Simulation summary

formula, theory, remark, result
GeTe4 glass, r²SCAN+rVV10, a learned potential made the glass, static dielectric constant ε0 33.1
"Al–Si–Ge–La–O glass (16.5 at.% Al, 9.2 at.% Si, 7 at.% Ge, 4 at.% La and 63.2 at.% O)", r²SCAN+rVV10, a learned potential made the glass, electronic dielectric constant εel 2.81; static dielectric constant ε0 9.44